With PBEsol, we obtain for Cu-site Au in Mg₆Pd₂Cu in P3̄m1, trigonal (substitution level 1/4) a substitutional energy of -1.1 eV.